Computed values

Formula	Space group	System	Method	Remark	Result
K atom dissolved interstitially in amorphous Al2SiO5	-	in the +1 charge state, mean over the most stable site of each cell	DFT-r2SCAN	this method missed its lab check; a learned potential made the glass	distance from K to its nearest atom 2.53 Å
Si	Fd-3m	interstitial K at the 90° Shockley partial, Burgers vector 1/6⟨112⟩, line along ⟨110⟩, glide plane (111), core structure: glide set, with the double-period reconstruction, one defect per 15.4 Å of line	DFT-r2SCAN	-	distance from K to its nearest atom (in the bulk, charge +1) 2.59 Å; Löwdin charge of K (in the bulk, charge +1) 0.85 e
extra K atom in H-free amorphous silicon oxycarbide with 9% C	-	in the +1 charge state, mean over the most stable site of each cell	DFT-r2SCAN	this method missed its lab check; the glass is a bond-switching model	distance from K to its nearest atom 2.78 Å
interstitial K impurity in carbon-doped silicon oxide (SiCOH) with 2 CH3 per 3 Si	-	in the +1 charge state, mean over the most stable site of each cell	DFT-r2SCAN	this method missed its lab check; the glass is a bond-switching model	distance from K to its nearest atom 2.73 Å
K dissolved interstitially in a-SiCN:H with 21% H	-	in the +1 charge state, mean over the most stable site of each cell	DFT-r2SCAN	this method missed its lab check; the glass is a bond-switching model; the guest binds to a flaw of the glass in some cells	distance from K to its nearest atom 2.58 Å
an extra K atom in hydrogenated amorphous carbon (a-C:H) with 36% H	-	charge +1, mean over cells' lowest sites	DFT-r2SCAN	this method missed its lab check; the glass is a bond-switching model	distance from K to its nearest atom 2.65 Å